Simulation summary

When tetragonal InZn₂AgTe₄ (I4̄2m, no. 121) is calculated with r2SCAN and r2SCAN+rVV10, the ordinary index of refraction no (E ⊥ c) is 2.944 and the refractive index for light polarized along the c axis is 2.958.
When orthorhombic AlAgLa₂S₅ (Cmc2₁, no. 36) is calculated with r2SCAN meta-GGA, the refractive index for polarisation parallel to the a-axis is 2.656, the refractive index for light polarized along the b axis is 2.635 and the refractive index for light polarized along the c axis is 2.634.
We ran r2SCAN meta-GGA on monoclinic TiZrS₆ (Pm, no. 6) and found that its nz is 2.432, its refractive index for polarisation parallel to the a-axis is 2.902 and its refractive index for light polarized along the b axis is 3.219.
We ran r2SCAN and r2SCAN+rVV10 on hexagonal MoW₂Te₆ (P6̄m2, no. 187) and found that its ordinary index of refraction no (E ⊥ c) is 4.167 and its refractive index for light polarized along the c axis is 2.608.
When triclinic TeS (P1, no. 1) is calculated with r2SCAN meta-GGA, the refractive index n for polarisation along θ = 85° from z, φ = 100° from x is 3.069, the refractive index n for polarisation along θ = 78° from z, φ = 9° from x is 3.332 and the refractive index n for polarisation along θ = 13° from z, φ = −147° from x is 3.861.
We ran r2SCAN meta-GGA on monoclinic Ag₂BaSiSe₂S₂ (C2, no. 5) and found that its refractive index n for polarisation along θ = 63° from z, φ = 0° from x is 2.368, its refractive index n for polarisation along θ = 27° from z, φ = 180° from x is 2.514 and its refractive index for light polarized along the b axis is 2.570.
We ran r2SCAN and r2SCAN+rVV10 on monoclinic Au₂CaF₁₂ (C2, no. 5) and found that its refractive index n for polarisation along θ = 67° from z, φ = 0° from x is 1.615, its refractive index for light polarized along the b axis is 1.619 and its refractive index n for polarisation along θ = 23° from z, φ = 180° from x is 1.629.
When orthorhombic Ga₅As₃S₃ (Pmm2, no. 25) is calculated with r2SCAN meta-GGA, the refractive index for polarisation parallel to the a-axis is 2.868, the refractive index for light polarized along the b axis is 2.753 and the refractive index for light polarized along the c axis is 2.812.
We ran r2SCAN and r2SCAN+rVV10 on WMo3Se2S6 (P3m1) and found that its ordinary index of refraction no (E ⊥ c) is 3.845 and its refractive index for light polarized along the c axis is 2.437.
We ran r2SCAN and r2SCAN+U on hexagonal strontium nickelate (P6₃mc, no. 186) and found that its ordinary index of refraction no (E ⊥ c) is 2.122 and its refractive index for light polarized along the c axis is 2.829.
We ran r2SCAN and r2SCAN+rVV10 on MgTe (R3m) and found that its ordinary index of refraction no (E ⊥ c) is 2.224 and its refractive index for light polarized along the c axis is 2.236.
We ran r2SCAN meta-GGA on tetragonal CrCu₂S₄ (I4̄2m, no. 121) and found that its ordinary index of refraction no (E ⊥ c) is 3.164 and its refractive index for light polarized along the c axis is 2.629.